Simulation summary

crystal, space group, functional, magnetic moment [Bohr magnetons per atom]
monoclinic Ca4Fe3O9, Cm, r²SCAN, 0.00
YbAuIn4, Cmcm, r²SCAN, 0.00
trigonal CdF6Pb2, P-3m1, r²SCAN, 0.00
ST12 Si, -, r²SCAN, 0.00